DFT results

compound; system; method; remark; change in initial-state Zr 3d binding energy caused by the defect at one atom 3.3 Å from its centre [eV]; defect-induced O 1s core-level binding energy shift (initial-state approximation, single atom at 3.4 Å from the defect centre, lower-valued of 2 groups there) [eV]; defect-induced chemical shift of the oxygen 1s binding energy (initial state, one atom, higher-valued of 2 environments at 3.4 Å from the defect centre) [eV]; change in initial-state O 1s binding energy caused by the defect at one atom 3.5 Å from its centre [eV]
TiN(001)/monoclinic ZrO₂(010)/TiN(001) capacitor with excess oxygen (5.5 atoms/nm²); "interstitial Cl (2.3 Å into the monoclinic ZrO2(010) from the electrode's outer plane; nearest its centre are Cl at 0.0 Å, O at 2.4 Å and Ti at 2.5 Å) in a stack"; PBEsol on r²SCAN geometries; "atoms' shifts narrowly missed their lab check; one small model of the interface"; -0.12; -0.12; -0.04; 0.01